Computed values

- TiNb2 in P-3m1: DFT (r2SCAN) relative spread of the superconducting gap over the Fermi surface (r2SCAN, with any SOC correction) 20 %, defect-free London length λ_L calculated with r2SCAN, including the spin-orbit correction if any 63 nm, intrinsic coherence length ξ_0 (r²SCAN, SOC-corrected where applicable) 17 nm, λ⟨ω²⟩ (r2SCAN, with any SOC correction) 303 meV², ω_log (r2SCAN, with any SOC correction) 14.2 meV